First-principles data

compound  symmetry  case  functional  remark  net magnetization [Bohr magnetons per atom]
Cu3Ni2(001) surface  Immm  12.7 Å film  PBE  doubtful  0.0
Ni6CuAu5  Pmm2  -  LDA  doubtful  0.1
MoPtS3Se  Pm  sheet, 1 layer  optB88-vdW  -  0.0
hcp Ni(0001) surface  -  14.3 Å film  PBE  doubtful  0.6